When trigonal Sr3SeTe2 (P-3m1) is calculated with r²SCAN, the effective mass of electrons is 0.37 m_0. When trigonal Mg2Cd4S3Se3 (P3m1) is calculated with PBEsol, the effective mass of electrons is 0.13 m_0.